First-principles data

We ran hybrid DFT (HSE06) on CuCrTe4 [P2/m] and found that its atomic volume is 27.0 Å^3/atom.

When TiMoS3Se [P3m1] (+1.5% uniaxial strain along [11-20]) is calculated with GFN1-xTB (tight binding) (remark: doubtful: it relaxed to a cell whose proportions differ from the given one's by over 8%), the atomic volume is 18.2 Å^3/atom.